According to DFT (r2SCAN), La4Zn3O9 (space group Pnma) has an elongation of the Wulff shape of 1.05, a flatness of the crystal's equilibrium form of 1.059, a fractional area of the dominant set of symmetry-equivalent faces on the Wulff polyhedron of 28 %, a weighted surface energy of the Wulff shape of 1.05 J m-2, a 5 nm particle formation energy of -2.743 eV per atom and a Wulff shape sphericity Ψ of 0.94.
At the the study of a defect (r²SCAN, against HSE06's band edges, with one trapped carrier's self-interaction removed) level, interstitial copper (Cu$_\text{i}$) in indium molybdenum oxide In$_{6}$MoO$_{12}$ (space group #148) shows a defect formation energy at mid-gap under the most favorable growth conditions of 0.46 eV and a formation energy of the interstitial with the Fermi level at midgap, referenced to the pure element of 0.46 eV.
At the DFT (r2SCAN) level, the (01-12) face of magnesium zinc ruthenium oxide Mg$_{17}$Zn$_{9}$RuO$_{27}$ (space group #160) shows a surface formation energy of 0.98 J m-2.
According to DFT (r2SCAN), the (015) face of Sc-Cu-Ga compound Sc$_{3}$Cu$_{4}$Ga$_{4}$ (space group #71) has a surface formation energy of 1.39 J m-2.
According to hybrid DFT (HSE06), SrMg2Bi2 (space group P-3m1) has a ΔH$_{f}$ of -0.73 eV per atom.
According to DFT (r2SCAN), the indium aluminum phosphide InAl$_{2}$P$_{3}$ (space group #44) has a density of 3.28 g/cm³, an E$_{compound}$ − E$_{competing}$ phases of 5 meV/atom and an E$_{coh}$ of 3.91 eV per atom.
At the DFT (r2SCAN) level, the vanadium cobalt silicide V$_{6}$CoSi (space group #200) (spin polarization neglected) shows a ΔH$_{f}$ of -0.30 eV per atom.
At the DFT (r2SCAN) level, a CuAu-I-type PdMn(212) slab shows a workfunction of 4.22 eV.
According to hybrid DFT (HSE06), lanthanum phosphate (space group #180) has a theoretical E$_{g}$ (direct) of 7.10 eV. Measurements on LaPO4 (P21/c) find a band gap of 8.7 eV.
At the DFT (r2SCAN) level, the platinum indium silicide Pt$_{7}$InSi$_{2}$ (space group #139) shows a shear modulus of 69 GPa and a Young's modulus E of 189 GPa.
According to hybrid DFT (HSE06), the strontium yttrium scandium oxide Sr$_{16}$YSc$_{31}$O$_{64}$ (space group #8) has a theoretical electronic band gap of 4.47 eV.
According to hybrid DFT (HSE06), the magnesium cobalt aluminum oxide Mg$_{8}$CoAl$_{15}$O$_{32}$ (space group #166) has a theoretical electronic band gap of 5.40 eV.
According to r²SCAN+rVV10, the cesium mercury platinum bromide Cs$_{2}$HgPtBr$_{6}$ (space group #139) has a mean atomic volume of 33.6 Å³/atom.
According to hybrid DFT (HSE06), tetraarsenic triselenide (space group #62) has a theoretical electronic band gap of 2.04 eV.
According to DFT (r2SCAN), Sc3MgO (space group Pm-3m) has a ΔH$_{f}$ of -1.32 eV per atom.
At the DFT (r2SCAN) level, Ta4NiGe (space group P4/mcc) shows a ΔE for the lowest-energy site swap of two unlike atoms of -0.53 eV.